rev-vdW-DF2 predicts that solid Ga(C6H14NS)2Cl (C6H14NS has SMILES CN(C)CC(C)(C)[S-]) (molecular crystal, space group P212121, 4 formula units per primitive cell, hypothetical packing copied from the In analogue) has a mass per unit volume of 1.418 g/cc, a minimum cell length of 10.475 Å, a second largest of the lattice parameters a, b and c of 10.988 Å and a longest lattice parameter of 15.043 Å.